Computed values

The etch step (*O)3SiCl + HF(g) + NH3(g) → (*O)2SiClF + *OH + NH3(g) (HF breaking the Si-O back bond, with NH3 as the proton's relay) on α-cristobalite SiO2(101) with 4.9 Cl per nm² (1.63 nm² cell) was studied in rev-vdW-DF2//r²SCAN+rVV10 (remark: r2SCAN+rVV10 missed its lab check on barriers; a better way to the gas may need less), where its effective activation energy Ea,eff (largest rise from any state to any subsequent state, desorption included) equals 1.14 eV.
polar orthorhombic (Pca21) HfO2 with La on 3.12% of the cation sites and P on 3.12% of the cation sites (stress-free, one quasi-random Hf30LaPO64 cell, uniform polarization reversal through the tetragonal structure) was studied in r²SCAN (remark: not checked against measurements; the tetragonal structure is distorted), where its ΔEsw (switching barrier) equals 36.0 meV per formula unit, its energy of the switched state relative to the initial state, with the dopant sites unchanged equals -13.1 meV per formula unit and its ½ΔP on switching, c-axis component equals 44.4 μC/cm².